Computed values

[rev-vdW-DF2] Mo(NH2)I3/β-Mo2N(001) (mixed Mo/N termination) (remark: the program warned about an electronic state; close to its periodic image, so may depend on the cell's size; some starts fell apart, so it may be short-lived): d_max(N-H) within the adsorbate = 1.03 Å
[rev-vdW-DF2] Ta(NH2)I3 adsorbed on the N-terminated (10-11) surface of ε-TaN (remark: some starts fell apart, so it may be short-lived): d_max(N-H) within the adsorbate = 1.03 Å
[rev-vdW-DF2] Ti(NH3)Br3 adsorbed on N/Ti-terminated TiN(100): d_max(N-H) within the adsorbate = 1.04 Å